First-principles data

With DFT (PBEsol), we obtain for YCsO2 (space group #194) (pressure: 4.5 GPa) a volume of 17.1 Å³/atom.

With DFT (PBEsol), we obtain for K3As (space group #194) (in the K3P lattice) an elastic modulus C33 of 39.65 GPa, an elastic modulus C44 of 5.96 GPa, a Poisson's ratio (Hill) of 0.301, an aggregate compressional wave velocity V_P of 3.578 km/s, a transverse elastic wave velocity in the polycrystal of 1.910 km/s and an elastic Debye temperature θ_D of 195.6 K.

Calculations on CsAgPb2I6 (space group P4/mmm) with PET-OMAD-S (machine-learned potential) (remark: without LO-TO splitting) yield a highest optical phonon frequency at Γ of 135 cm^-1.

With DFT (PBE), we obtain for an isolated sheet of ScSbSTe2 (remark: without LO-TO splitting) a highest optical phonon frequency at Γ of 252 cm^-1.

With LDA (VWN), we obtain for Hf4WC5 (space group R-3m) (+2.4% uniaxial strain along [0001], other dimensions held) a calculated energy band gap of 0.00 eV.

With HSE06@PBE, we obtain for Hg3Cd3Mg2S8 (space group #16) (in the Mg2Cd3Hg3Se8 lattice) a calculated lowest direct band-gap energy E_dir of 1.500 eV.

With rev-vdW-DF2, we obtain for TeI2 (space group #136) a volume of 47.3 Å³/atom.

With DFT (PBE), we obtain for TaNbCo6 (space group P4/mmm) a density of states N(E) averaged over approximately E_F ± 0.2 eV of 0.915 states/eV per atom.

Calculations on Ba2Si (space group #225) (+1.5% equibiaxial strain in (001)) with DFT (PBEsol) yield a volume of 41.0 Å³/atom.

Calculations on wurtzite AlAs (space group P63mc) (+3% biaxial strain in the (0001) plane) with DFT (PBE) yield a strain-induced change in total energy of 19.24 meV atom⁻¹ and a mean biaxial stress (tension positive) of 4.169 GPa.

With DFT (PBEsol), we obtain for RuCoNi2 (space group F-43m) a density of 10.05 g/cm3, an average nearest-neighbor distance of 2.460 Å, an a-axis lattice constant of 5.681 Å and a ⟨d⟩ from the Ru site to its 8 NNs of 2.460 Å.

With DFT (PBEsol), we obtain for Al2GaLuO6 (space group #146) a calculated energy band gap of 4.15 eV.